Compound	Space group	Theory	Plasma energy [eV]	Root mean square (RMS) electron velocity on the Fermi surface [×10⁵ m/s]	ρλ [×10⁻¹⁶ Ω m²]	Minimum plasma frequency [eV]	Largest intraband plasma frequency [eV]	Resistivity–mean free path product along the best axis [×10⁻¹⁶ Ω m²]
CaZn12	I4/mmm	r2SCAN	6.11	9.60	13.4	5.35	7.40	10.1
Bi2In2Y5	Cmce	r²SCAN+rVV10	1.26	2.09	71.8	0.89	1.49	51.9
MnGa	I4/mmm	r2SCAN	4.70	4.55	10.9	3.52	5.19	9.04
FeMnPd4	Cmmm	r2SCAN	3.59	4.00	17.5	1.73	4.25	12.3
AuInLa6	I4/mmm	r2SCAN	2.95	3.15	19.4	2.72	3.05	17.4
Ni4Sn2YZn	R-3m	r2SCAN	4.81	5.10	11.5	3.61	5.30	9.50
CaCoN4Nb2	Cmcm	r2SCAN	1.22	2.48	89.6	0.57	1.90	39.2
Bi2CNi4	I4/mmm	r2SCAN	4.79	5.38	11.9	4.38	4.98	11.0